Simulation summary

Compound & Space group & System & Method & Result \\
\hline
Zr2As & I4/mmm & -2% uniaxial strain along [001] & PET-OMAD-S (machine-learned potential) & energy relative to the unstrained cell 4.951 meV/atom; uniaxial stress, positive in tension -4.265 GPa \\
cubic Zr$_3$NbN$_4$ & Pm$\bar{3}$m & - & DFT-r2SCAN & bulk modulus 276 GPa \\